Simulation summary

amorphous Al2O3 with 7.2 OH/nm², reaction OH* + pyrrole → NC4H4* + H2O, 1.11 nm² slab cell, gas phase at 10 Pa; transition-state theory on ωB97M-V//r2SCAN+rVV10 (remark: r2SCAN+rVV10 missed its lab check on sticking probabilities; includes a surface proton's move; one patch of a glass that a learned potential made; other bonds change too; the slab has a lower form); activation energy for reaction out of the adsorbed state from the Arrhenius equation at 250 °C 0.98 eV; log10 of the forward rate constant from the adsorbed state (s⁻¹) at 250 °C 2.1
shorted metal-ferroelectric-metal structure of Pca2_1 Hf0.5Zr0.5O2(111) with Ru(0001) as top and bottom electrodes, 6 cation planes thick, ordered alloy, hcp Ru strained to fit the film, abrupt single-domain model, polarization counted from cubic fluorite, with 1/2 O added and 1/2 H added for each outermost cation at its top interface, polarized away from the top interface; r2SCAN+rVV10 (remark: the same calculation in HSE06 missed its lab check); electron barrier height for polarization directed away from the interface 2.33 eV; n-type SBH (polarization into the interface) 2.08 eV; EF − EV at the interface that the polarisation points away from 2.26 eV; depth of the valence-band maximum below the electrode Fermi level (P toward the interface) 2.51 eV
gas-phase reaction H2O + Si(OH)3(Si(OH)3) → SiH(OH)3 + Si(OH)4, second reactant: a molecular model of an oxygen vacancy, which is an Si-Si bond; surface modeled: silica; ωB97M-V//ωB97X-D3(BJ); Eckart transmission coefficient for the highest-energy transition state at 100 °C 1.1; Eckart transmission coefficient for the highest-energy transition state at 200 °C 1; Eckart transmission coefficient for the highest-energy transition state at 300 °C 1; Eckart transmission coefficient for the highest-energy transition state at 400 °C 1
Cu, substitutional vanadium atom; DFT-PBEsol (remark: this method missed its lab check); relaxation volume ΔV_rel 3.0 Å^3; slope of the defect formation energy versus biaxial strain in the (111) plane (tensile positive) -40 meV/%; dE_f/dε (uniaxial stress ∥ [100], tensile ε > 0) -6 meV/%
R-type H-MoTe2 homobilayer with AbA BcB registry, 8 GPa pressure applied perpendicular to the layers, first letter is the lowest site, anion sites in capitals; r2SCAN+rVV10 (remark: not checked against measurements); calculated band-gap energy 0.3 eV
wurtzite AlN with Sc on 41.7% of the cation sites, (0001) film at +2% biaxial strain, one quasi-random Al28Sc20N48 cell, single domain; DFT (r2SCAN) (remark: not checked against measurements; functionals disagree widely); piezoelectric strain coefficient d33,f of a clamped thin film, normal to the film plane 28.79 pm/V
monoclinic InGaZnO4 in P2/m, Sn–Zn complex (SnIn–ZnGa), Ga/Zn row ordering, q = +1, S = 1/2, In site with 6 O neighbors at 2.19 Å on average, near-Cs symmetry; r2SCAN on HSE06 geometries; total gallium spin population -0.01 electrons; total indium spin population 0.00 electrons; total oxygen spin population 0.95 electrons; total tin spin population 0.00 electrons; total zinc spin population 0.06 electrons
a free-standing (100) film of 6 cation layers cut from brookite (Pbca) TiO2, indexed on a 9.2 × 5.4 × 5.1 Å cell, with 1 NH3 taken up on each face per 28 Å² cell; r2SCAN+rVV10 (remark: not checked against measurements); bond length averaged over cation layer 1 as counted from each of the two surfaces 1.895 angstrom; bond length averaged over cation layer 2 as counted from each of the two surfaces 1.940 angstrom; bond length averaged over cation layer 3 as counted from each of the two surfaces 1.944 angstrom
germanium (space group Fd-3m) with a substitutional tin concentration of 1.4×10²¹ atoms/cm³ (3.12 at.%), non-SOC calculation, ordered array of neutral impurities, host at its undoped r2SCAN lattice constants, conduction band edge defined at L; DFT (r2SCAN) (remark: not checked against measurements); calculated doped-supercell band gap (filled to empty bands, sampled k-points) 0.400 eV
gaseous PH2(OH), name: hydroxyphosphine; PBE0-D3(BJ)//ωB97X-D3(BJ) (remark: not checked against measurements); first vertical ionization energy 9.86 eV; adiabatic IP 9.04 eV
bare (110) face of tungsten, tetrakis(dimethylamido)hafnium adsorbed on a full inhibitor layer of 1,2,4-triazole (bound by triazole → C2H3N3*; 2.7 per nm²), 1.48 nm² slab cell, gas phase at 10 Pa; transition-state theory on rev-vdW-DF2//r2SCAN+rVV10 (remark: not checked against measurements; with estimated vibrations); log10 θ_mol,eq (fractional, non-reactive) at 250 °C -7.8
noncentrosymmetric orthorhombic Pca2₁ polymorph of ZrO2, epitaxially strained to the (111) plane of the polar phase at +3% biaxial strain, in its own lowest-energy orientation; DFT (r2SCAN) (remark: not checked against measurements); smallest pseudocubic lattice constant 5.137 angstrom; bpc (apc ≤ bpc ≤ cpc) 5.141 angstrom; length of the longest pseudocubic cell edge 5.361 angstrom
diamond cubic Si in Fd-3m, Cu on Si's site, in its lowest form at each charge; DD-r2SCAN (remark: the spin is unsure); relaxation volume in charge state 0 -3.6 Å^3; (dE_f/dε_∥)_min over orientations, (001) biaxial strain, tension positive, q = 0 -35 meV/%; (dE_f/dε_∥)_max over orientations, (001) biaxial strain, tension positive, q = 0 155 meV/%; strain derivative of the defect formation energy for uniaxial stress along [110] (tensile strain positive), charge state 0, minimum over defect orientations -16 meV/%; highest slope of formation energy vs. tensile strain among defect orientations, uniaxial stress along [110], charge 0 122 meV/%
Rh(hfac)(CO)2/CH3OH thermal ALD process for Rh on Rh(111), doses: 10 Pa for 2 s then 100 Pa for 10 s, with 5 s purges, hfac: hexafluoroacetylacetonate; a mean-field microkinetic model on rev-vdW-DF2 (worse than guessing on published processes) (remark: this model missed its lab check; the model has no sink for the precursor's carbon, so any that stays limits growth; no growth of Rh, with solid C favoured; that may be false, as this functional puts deposition too far uphill); net growth per cycle (GPC) of Rh at 100 °C 0.00 atoms/nm²; net growth per cycle (GPC) of Rh at 200 °C 0.00 atoms/nm²; net growth per cycle (GPC) of Rh at 400 °C 0.00 atoms/nm²
pseudomorphic Ru on Pd(100); r2SCAN+rVV10; εxx = εyy relative to fcc (100) at equal atomic volume (positive = tension) 3.2 %
amorphous InZnO_x (In/Zn = 2/1), In atom (neighbours O at 2.08, 2.09 and 2.10 Å; nearest metal Zn at 3.19 Å; 1.75 Å from the defect) with the most spin in its sphere at an O vacancy (charge +1; the missing O was bonded to 4 In; nearest metals In at 1.7 Å, In at 2.4 Å, In at 2.5 Å, In at 2.8 Å and Zn at 3.6 Å); DFT (r2SCAN) (remark: not checked against measurements; a learned potential made the glass; it may ionize in a larger cell; this method's Ga and In couplings were 30 to 70% too small in two measured radicals; the isotropic part lacks core polarization; this form is never the stable one in HSE06); A_iso(¹¹⁵In) 3612 MHz; ¹¹⁵In hyperfine interaction along the principal axis of weakest coupling 3530 MHz; intermediate-magnitude principal value of the ¹¹⁵In hyperfine tensor 3533 MHz; largest-magnitude principal value of the ¹¹⁵In hyperfine tensor 3773 MHz
amorphous HfO2 with 6.7 OH/nm², reaction C5H7O2* + H* → Hacac at a full inhibitor layer of acetylacetone (enol) (bound by Hacac + OH* → C5H7O2* + H2O; 3.3 per nm²), simulation cell cross-section 1.19 nm²; transition-state theory on HSE06-D3(BJ)//r2SCAN+rVV10 (remark: r2SCAN+rVV10 missed its lab check on layers' densities and losses; one patch of a glass that a learned potential made; the loss may only thin the layer); log₁₀ of the net reaction rate per surface site (s⁻¹) at 150 °C, side reactions ignored -10.6; log₁₀ of the net reaction rate per surface site (s⁻¹) at 250 °C, side reactions ignored -4.9; log₁₀ of the net reaction rate per surface site (s⁻¹) at 350 °C, side reactions ignored -1.0; log₁₀ of the net reaction rate per surface site (s⁻¹) at 450 °C, side reactions ignored 1.7
interstitial O in a stack of amorphous Al2O3 between W(110) electrodes, 3.5 Å inside the electrode from interface 1, 8.8×10¹³ per cm²; hybrid DFT (HSE06) (remark: one site in one model; unstable Bader basins); net Bader charge of the O atom -1.37 e
gas-phase dissociation Zn(OH)(iPr-amd)⁻ → Zn(OH) + iPr-amd⁻, iPr-amd: N,N'-diisopropylacetamidinato; ωB97M-V//ωB97X-D3(BJ) (remark: not checked against measurements; the ion is at best metastable; a dipole-bound anion wouldn't show in this basis); dissociation energy (T = 0 K) 1.61 eV
cubic InP in F-43m, intrinsic stacking fault on (111), 2% biaxial compressive strain in the plane; PBEsol on r2SCAN geometries (remark: not checked against measurements); planar fault energy 12.7 mJ/m²
gaseous WI2, name: tungsten diiodide; ωB97X-D3(BJ); harmonic wavenumber of normal mode 1 of 3 in order of increasing frequency 31 1/cm; harmonic wavenumber of normal mode 2 of 3 in order of increasing frequency 196 1/cm; harmonic wavenumber of normal mode 3 of 3 in order of increasing frequency 248 1/cm
TiN(001)/a-HfO2/TiN(001) MIM structure with 5.2 added oxygen atoms per nm², O atom (bonded to 1 Si at 1.66 Å and 2 Hf at 2.09 to 2.17 Å; bonded to the added Si; 3.9 Å into the amorphous HfO2 from the electrode's outer plane) at Si on Hf's site (3.1 Å into the amorphous HfO2 from the electrode's outer plane) in a stack; r2SCAN ΔSCF (remark: atoms' shifts narrowly missed their lab check; one small model of the interface; the stack has a lower, rebuilt form; the shift's zero is unsure by a few tenths of an eV); O 1s BE shift (reference: mean peak position in defect-free amorphous HfO2, 3–5.5 Å from the metal) 0.34 eV
bixbyite In2O3 in Ia-3, Al on In's site next to interstitial H, charge +1, on the In site with 6 O at 2.18 Å, atom: Al with 6 O at 1.90 to 2.05 Å, part of the defect; r2SCAN ΔSCF (remark: such values missed their lab check, which had only other elements); Al 2p XPS chemical shift vs. Al on the In site (q = 0) 0.44 eV; initial-state Al 2p binding-energy shift with respect to the Al_In defect with charge 0 0.42 eV; final-state component of the Al 2p CLS (vs. Al_In with q = 0) 0.02 eV
Hf0.25Zr0.75O2:Ce (3.12 cat%) in the monoclinic P21/c phase, zero stress, one Zr24Hf7CeO64 special quasirandom structure (SQS); r2SCAN+rVV10; effective coordination number of oxygen 3.4; mean bond length around O 2.143 angstrom
heavily hafnium-doped SnO2 (P42/mnm) with 2.08% tin-site substitution (5.7×10²⁰ cm⁻³), periodically repeated neutral dopants, lattice constants fixed at the undoped r2SCAN values, no SOC; LAK on r2SCAN geometries (remark: not checked against measurements); conduction-band velocity normalised to the undoped value, after correction for supercell folding, at the energy to which one electron per dopant would fill the band 0.99; unfolded conduction-band spectral weight at the Fermi level expected for one electron per dopant 98 %; Hf-derived fraction of the conduction band (CB) at the nominal Fermi level for one electron per impurity 0.2 %; percentage contribution of the replaced atom to the undoped conduction band, at the level it would fill to if each dopant gave one electron 1.2 %
wurtzite GaN containing 25 at.% indium relative to total cations, zero stress, one Ga36In12N48 special quasirandom structure (SQS); r2SCAN+rVV10 (remark: not checked against measurements); cell length a 3.266 angstrom; lattice parameter c 5.302 angstrom
clean (10-10) surface of AlN, C atom (in CF; bonded to F, and to N and Al of the surface) of reacted CF2 (split into CF (on Al and N) and F (on Al)), adsorbed at an areal density of 1.08/nm²; r2SCAN+rVV10 (remark: other products may be lower); carbon–fluorine bond length 1.37 angstrom; r(C_ads–N_surf) 1.28 angstrom; r(C_ads–Al_surf) 2.02 angstrom; perpendicular height above the outermost heavy atom of the adsorbate-free substrate 0.9 angstrom
amorphous In-Ga oxide (In:Ga = 3:1), In atom (bonded to 5 O at 2.09 to 2.23 Å), defect-free, quenched sample 3; LAK on r2SCAN geometries (remark: such values missed their lab check, which had only other elements; a learned potential made the glass); quadrupole coupling constant C_Q of ¹¹⁵In -117 MHz
P-for-Mo substitution at the (211) twin boundary in C11b MoSi2, solute coverage of one atom per 0.85 nm²; DFT (r2SCAN) (remark: not checked against measurements; the solute relaxes over 1 Å off that site); lowest segregation energy, referenced to a substitutional site in bulk MoSi2 (negative values favour segregation) -2.54 eV
cation–anion codoped Pca2₁ ZrO2 (Y on 3.12% of cation sites, F on 1.56% of anion sites), zero stress, one Zr31YO63F special quasirandom structure (SQS); r2SCAN+rVV10 (remark: not checked against measurements); Hill bulk modulus, BH 209 GPa; GH 107 GPa
*Al(CH3)2Br → *Al(CH3)Br + *CH3 on the Al-terminated (110) facet of Al3Ta; RPBE//rev-vdW-DF2 (remark: no saddle was found on the path; the top lies below the separated reactants or products); energy barrier of the proposed pathway from the adsorbed reactant -0.01 eV; highest energy on the proposed pathway, relative to the vapor-phase reactant -0.65 eV
hexagonal HfI3 in P63/mcm, crystal structure from r2SCAN; hybrid DFT (HSE06) (remark: without dispersion, so weakly bound layers or chains may lie too far apart; this method found a gap on its coarse mesh, which may be false); areal ballistic conductance for transport normal to the (0001) plane 0.155 ×10¹⁵ S/m²; areal ballistic conductance for transport normal to the (10-10) plane 0.00758 ×10¹⁵ S/m²; areal ballistic conductance for transport normal to the (11-20) plane 0.00742 ×10¹⁵ S/m²; areal ballistic conductance for transport normal to the (10-11) plane 0.111 ×10¹⁵ S/m²